Computed values

| Compound | Case | Theory | Remark | ⁷¹Ga quadrupole coupling constant (C_Q) [MHz] |
|---|---|---|---|---|
| amorphous InGaZnO4 of low density (5.53 g/cm³) | Ga atom (bonded to 4 O at 1.79 to 1.92 Å), defect-free, quenched sample 6 | r²SCAN with semicore states | such values missed their lab check; a learned potential made the glass | -25.6 |